Calculated properties

r²SCAN predicts that NiSbF (Pmn21, orthorhombic) has a net spin moment of 0.0 Bohr magnetons per atom.
r²SCAN gives HfVMn (Amm2, orthorhombic) a net spin moment of 0.0 Bohr magnetons per atom.
r²SCAN gives RhPd5Pt6 (Immm) a net spin moment of 0.4 Bohr magnetons per atom.
r²SCAN+rVV10 predicts that Rb2ZnU2S6 (C2/m) has a net spin moment of 0.4 Bohr magnetons per atom.
r²SCAN+U gives BaCr3(BO3)4 (R32) a net spin moment of 0.4 Bohr magnetons per atom.
r²SCAN gives Gd4ZrO4Se4 (C2/m, monoclinic) a net spin moment of 0.0 Bohr magnetons per atom.
r²SCAN+rVV10 gives UCl2F2 (C2/m, monoclinic) a net spin moment of 0.4 Bohr magnetons per atom.
r²SCAN gives Gd3YO6 (Cmc21, orthorhombic) a net spin moment of 0.0 Bohr magnetons per atom.